* RuTiS4 (space group Cmmm), at a pressure of 5 GPa: DFT (r2SCAN) density of states N(E) averaged over approximately EF ± 0.2 eV 0.556 states/eV per atom